spinel ZnSc2S4 was studied in r²SCAN, where its density equals 3.26 g/cm³, its energy above competing phases equals 3 meV/atom and its cohesive energy equals 4.90 eV/atom. Within r²SCAN, Sc4RuCu3 (Im-3m, #229) is found to have a density of 5.85 g/cm³, an energy above competing phases of 19 meV/atom, a cohesive energy of 4.62 eV/atom and a states at Fermi level of 0.65 per eV per atom. Within r²SCAN, Ho4Ni10Al21 (C2/m, #12) is found to have a density of 5.71 g/cm³, an energy above competing phases of 7 meV/atom and a states at Fermi level of 0.29 per eV per atom. Within r²SCAN, LaCrAsO (P4/nmm, #129) is found to have a density of 6.19 g/cm³, an energy above competing phases of -24 meV/atom, a cohesive energy of 5.31 eV/atom and a states at Fermi level of 0.51 per eV per atom. Within r²SCAN0, Y8Al7SbO24 (P-1, #2) (spin-unpolarized) is found to have a density of 5.50 g/cm³. Within r²SCAN, Mg2In2Te5 (P-3m1, #164) is found to have a density of 5.09 g/cm³, an energy above competing phases of 32 meV/atom and a cohesive energy of 2.87 eV/atom. Within r²SCAN+rVV10, Ti2CN (R-3m, #166) is found to have a density of 5.19 g/cm³, an energy above competing phases of 8 meV/atom, a cohesive energy of 7.14 eV/atom and a states at Fermi level of 0.33 per eV per atom. UNiSb2 (P4/nmm) was studied in r²SCAN+rVV10, where its density equals 10.23 g/cm³, its energy above competing phases equals 29 meV/atom, its cohesive energy equals 4.65 eV/atom and its states at Fermi level equals 0.68 per eV per atom. SrPd2In (Pna2_1, #33) was studied in r²SCAN+rVV10, where its density equals 7.83 g/cm³, its energy above competing phases equals 17 meV/atom, its cohesive energy equals 4.05 eV/atom and its states at Fermi level equals 0.44 per eV per atom. NaPd6Zn2 (P4_2/mnm, #136) was studied in r²SCAN, where its density equals 9.83 g/cm³, its energy above competing phases equals 92 meV/atom, its cohesive energy equals 3.47 eV/atom and its states at Fermi level equals 0.43 per eV per atom. Ca2IrSi (R3m, #160) was studied in r²SCAN, where its density equals 4.49 g/cm³, its energy above competing phases equals 45 meV/atom, its cohesive energy equals 4.67 eV/atom and its states at Fermi level equals 0.75 per eV per atom. CaPr2Te4 (I-42d, #122) was studied in r²SCAN+rVV10, where its density equals 6.30 g/cm³ and its energy above competing phases equals 29 meV/atom. Cu12(NO4)(PO4)3 (P3m1, #156) was studied in r²SCANh, where its density equals 5.27 g/cm³ and its energy above competing phases equals 263 meV/atom. Within r²SCAN, 1T-vanadium diselenide is found to have a density of 5.36 g/cm³, an energy above competing phases of 14 meV/atom, a cohesive energy of 4.08 eV/atom and a states at Fermi level of 0.43 per eV per atom. Within r²SCAN, 3C-SiC (F-43m) is found to have a density of 3.22 g/cm³, an energy above competing phases of -299 meV/atom and a cohesive energy of 6.44 eV/atom. Experiment gives SiC (F-43m) a density of 3.21 g/cm³ (β (3C), 293 K) and a cohesive energy of 6.34 eV per atom (β (cubic)). Within r²SCAN+U, Li3CrO4 (Pmn21) is found to have a density of 2.73 g/cm³ and an energy above competing phases of -39 meV/atom. Ca2LaTaO6 (Pc, #7) was studied in r²SCAN+rVV10, where its density equals 6.10 g/cm³, its energy above competing phases equals -10 meV/atom and its cohesive energy equals 6.91 eV/atom. Sr2ZnO3 (C2/c, #15) was studied in r²SCAN, where its density equals 5.29 g/cm³, its energy above competing phases equals 10 meV/atom and its cohesive energy equals 4.78 eV/atom. cadmium sulfide (CdS) (P6_3mc, #186) was studied in r²SCAN, where its density equals 4.72 g/cm³, its energy above competing phases equals -414 meV/atom and its cohesive energy equals 2.82 eV/atom. Experimentally, CdS (hexagonal, P63mc) has a density of 4.82 g/cm³ (298 K). Experimentally, CdS (phase not stated) has a cohesive energy of 128 kcal/mol (atomization energy per formula unit). SbTe2F6 (P-1, #2) was studied in r²SCAN+rVV10, where its density equals 4.90 g/cm³, its energy above competing phases equals 54 meV/atom and its cohesive energy equals 3.47 eV/atom. Within r²SCAN, Ba7HgAl16O32 (P1, #1) is found to have a density of 4.23 g/cm³, an energy above competing phases of 21 meV/atom and a cohesive energy of 6.11 eV/atom. Within r²SCAN+rVV10, α-tetraarsenic tetrasulfide is found to have a density of 3.55 g/cm³, an energy above competing phases of -11 meV/atom and a cohesive energy of 3.23 eV/atom. Experiment gives it a density of 3.56 g/cm³ (realgar, specific gravity). Within HSE06, manganese mononitride (MnN) (R3m, #160) is found to have a density of 4.91 g/cm³ and an energy above competing phases of 264 meV/atom. B2 zirconium cobalt was studied in r²SCAN, where its density equals 7.54 g/cm³, its cohesive energy equals 5.53 eV/atom and its states at Fermi level equals 0.52 per eV per atom. Experimentally, it has a density of 7.7 g/cm³. α-hafnium oxide phosphate (C2/m, #12) was studied in r²SCAN, where its density equals 5.51 g/cm³, its energy above competing phases equals -23 meV/atom and its cohesive energy equals 6.59 eV/atom. Within r²SCAN, Mn5Ga2Sn (I4/mmm) is found to have a density of 7.27 g/cm³, an energy above competing phases of 9 meV/atom, a cohesive energy of 3.27 eV/atom and a states at Fermi level of 0.54 per eV per atom. Ag2S3 (Fdd2, #43) was studied in r²SCAN+rVV10, where its density equals 4.63 g/cm³, its energy above competing phases equals 114 meV/atom and its cohesive energy equals 3.08 eV/atom. Within r²SCAN, MgV2O5 (Cmcm, #63) is found to have a density of 3.40 g/cm³, an energy above competing phases of 32 meV/atom and a cohesive energy of 5.89 eV/atom. Within r²SCAN+rVV10, Tl2ZnCl8 (C2/m) is found to have a density of 4.42 g/cm³, an energy above competing phases of 20 meV/atom and a cohesive energy of 2.59 eV/atom. BaCuSn2 (Cmcm) was studied in r²SCAN, where its density equals 6.63 g/cm³, its energy above competing phases equals 25 meV/atom, its cohesive energy equals 3.59 eV/atom and its states at Fermi level equals 0.45 per eV per atom. Zr48Be (P-31m, #162) (spin-unpolarized) was studied in r²SCAN, where its density equals 6.39 g/cm³, its cohesive energy equals 5.61 eV/atom and its states at Fermi level equals 0.84 per eV per atom. Within r²SCAN+rVV10, Ge2Te3 (C2/m, #12) is found to have a density of 4.97 g/cm³, an energy above competing phases of 54 meV/atom and a cohesive energy of 3.13 eV/atom.